Computed values

[HSE06 on r²SCAN geometries] non-crystalline In2O3, In atom (bonded to 6 O; 2.62 Å from the defect) at an O vacancy holding two H (charge +2; as one H on metal and a hydroxyl; the missing O was bonded to 4 In; nearest metals In at 2.0 Å, In at 2.3 Å, In at 2.4 Å, In at 3.0 Å and In at 3.7 Å) (remark: such values missed their lab check, which had only other elements; a learned potential made the glass): quadrupole coupling C_Q of ¹¹⁵In = -199 MHz
[HSE06 on r²SCAN geometries] low-density amorphous InGaZnO4 (5.53 g/cm³), O atom (bonded to 2 In, 1 Ga and 1 Zn; 2.27 Å from the defect) at interstitial H (charge -1; as a hydroxyl; nearest metals Zn at 2.4 Å, Ga at 2.5 Å, In at 2.5 Å, In at 2.8 Å and Ga at 3.2 Å) (remark: such values missed their lab check; a learned potential made the glass; metals trap two of the electrons, and in HSE06 such forms are almost never as stable as charge +1; includes a lasting rearrangement of the glass): quadrupole coupling C_Q of ¹⁷O = 3.52 MHz
[r²SCAN with HSE06 band edges] zinc-blende BP (F-43m), Cu on B's site, in the growth that favours it most, with chemical potentials relative to the elements of -0.08 eV for Cu and -0.75 eV for B (remark: not checked against measurements): formation energy with Fermi level at valence band top (charge +1) = 2.36 eV, formation energy with Fermi level at valence band top (charge 0) = 2.80 eV, formation energy with Fermi level at valence band top (charge -2) = 5.44 eV
[rev-vdW-DF2] adatom of S on the S face on free-standing monolayer MoSSe (Janus 2H) (remark: not checked against measurements): formation energy when neutral (from α-S) = 1.02 eV
[r²SCAN ΔSCF on r²SCAN+rVV10 geometries] OH-terminated α-quartz SiO2(0001) with 9.7 OH nm⁻² as geminal silanols, C atom (bonded to H, O and 2 C) of intact adsorbed AlMe2(OiPr), surface coverage 0.70 nm⁻² (remark: its lab check passed, but had no case like this): core-level C 1s binding energy (from the vacuum level of the adsorbate-free surface, calibrated to one measured line) = 291.57 eV
[r²SCAN-D4//ωB97X-D3(BJ)] CF3⁻ formation from gaseous GeH3(CF3) by electron-induced ion-pair dissociation, leaving GeH3⁺ (remark: not checked against measurements): thermochemical threshold energy at 0 K = 9.67 eV
[LAK + Landauer transport] (101) symmetric tilt grain boundary about the [010] axis in θ-CuAl2, with Al replacing Cu, solute coverage 4.34 atoms/nm² (remark: the same calculation in r2SCAN missed its lab check on pure metals' clean boundaries; a lower structure of the clean boundary exists; the solute hardly binds there; the solute's site lies off the boundary plane; the solute changed the boundary's structure; may not be converged): specific resistance added to the clean boundary's = 0.205 fΩ m², specific resistance = 0.882 fΩ m², mean electron reflection probability = 45.8 %, Landauer conductance per area = 0.5188 ×10¹⁵ S/m²
[transition-state theory on rev-vdW-DF2//r²SCAN+rVV10 (no better than guessing on published processes)] bare Ru(0001) versus α-cristobalite SiO2(101) with 4.9 Si-H per nm², initial uptake of tricarbonyl(trimethylenemethane)ruthenium with no inhibitor, partial pressure of the precursor: 10 Pa (remark: this method missed its lab check on sticking probabilities; first steps on ideal surfaces, not a film's selectivity; this approach missed its lab check on selectivity; uptake on H-terminated cristobalite may be too high; uptake on Ru(0001) may be too high): log10 of the uptake rate on Ru(0001) over that on H-terminated cristobalite (150 °C) = 22.6, log10 of the uptake rate on Ru(0001) over that on H-terminated cristobalite (250 °C) = 18.9, log10 of the uptake rate on Ru(0001) over that on H-terminated cristobalite (350 °C) = 16.3